Calculated properties

Within BLYP, LuNiAl2 (Cmcm) is found to have an average DOS within approximately ±0.2 eV of the Fermi level of 0.423 states/eV per atom.